RbKPdBr4 [Pmmm] was studied in HSE06, where its distance from potassium to the furthest atom in its first coordination sphere equals 3.471 angstrom.